Sc8P3Te3S (R-3m) by r²SCAN => wavelength of the dip in reflectivity 480 nm, reflectivity at the dip 31 %
Y7In3C2 (Cmmm) by r²SCAN => abs. cross section per particle volume (small sphere in water, 400–700 nm) 14 μm²/μm³, abs. cross section per particle volume (small sphere in water, 700–1350 nm) 4.1 μm²/μm³
K3Zn2NiF9 (P-3m1) by r2SCAN+U => hole effective mass in the ab plane 1.2 mₑ, hole effective mass along [001] 1.2 mₑ
C6H5NO2S3 (P21/c) by r2SCAN+rVV10 shifted to the HSE06 gap => long-wavelength refractive index 1.90, electronic part of the relative permittivity (εel) 3.60, refractive index n (λ = 589 nm) 1.95, long-wavelength birefringence 0.315, Δn(589 nm) 0.348, Abbe number 20